Within r2SCAN with HSE06 band edges, interstitial titanium in ordered Zr₀.₇₅Ti₀.₂₅O₂ [I4̄2m, tetragonal] (remark: further charges may be stable) is found to have a transition level above valence band (+5/+4) of 0.93 eV, a transition level below conduction band (+5/+4) of 4.20 eV, a transition level above valence band (+4/+3) of 3.28 eV, a transition level below conduction band (+4/+3) of 1.85 eV, a transition level above valence band (+3/+2) of 3.35 eV and a transition level below conduction band (+3/+2) of 1.77 eV.

Within HSE, an indium-on-zinc substitution in cubic spinel ZnAl₂S₄ is found to have a transition level above valence band (+1/-1) of 3.04 eV and a transition level below conduction band (+1/-1) of 0.39 eV.

Within r²SCAN, a magnesium-on-hafnium substitution complexed with a fluorine-on-oxygen substitution in o-HfO₂ [Pca2₁, orthorhombic] (remark: the host may rearrange around F_O–Mg_Hf(+2); a lower state of F_O–Mg_Hf(+2) may be missing; the host may rearrange around F_O–Mg_Hf(+1)) is found to have a transition level above valence band (+2/+1) of -0.16 eV.

Within HSE, a tungsten-on-vanadium substitution in IrV₃O₉ [C2/c, monoclinic] (at (0.12, 0.1, 0.18), Wyckoff 8f) (remark: further charges may be stable) is found to have a transition level above valence band (+1/0) of 0.87 eV and a transition level below conduction band (+1/0) of 0.80 eV.

A boron-on-silicon substitution complexed with an aluminum-on-silicon substitution in 4H-SiC was studied in HSE, where its transition level above valence band (0/-1) equals 0.39 eV, its transition level below conduction band (0/-1) equals 2.75 eV, its transition level above valence band (-1/-2) equals 0.98 eV and its transition level below conduction band (-1/-2) equals 2.16 eV.

A zirconium-on-titanium antisite in Pb₅ZrTi₄O₁₅ [Cmm2, orthorhombic] (on the 4e position, fractional coordinates 0, 0.3, 0.45) was studied in HSE, where its transition level above valence band (+2/0) equals 0.05 eV and its transition level below conduction band (+2/0) equals 3.16 eV.

Within HSE, a missing sulfur atom in InGaS₃ [Cmc2₁, orthorhombic] (4a (0, 0.06, 0.71)) (remark: further charges may be stable) is found to have a transition level above valence band (+2/0) of 1.69 eV, a transition level below conduction band (+2/0) of 1.08 eV, a transition level above valence band (0/-2) of 2.61 eV and a transition level below conduction band (0/-2) of 0.16 eV.

A missing nitrogen atom complexed with an aluminum-on-silicon substitution in sinoite (Si₂N₂O) was studied in HSE (remark: Al_Si–v_N can rearrange into a lower defect), where its transition level above valence band (0/-1) equals 4.18 eV, its transition level below conduction band (0/-1) equals 2.43 eV, its transition level above valence band (-1/-2) equals 4.74 eV and its transition level below conduction band (-1/-2) equals 1.86 eV.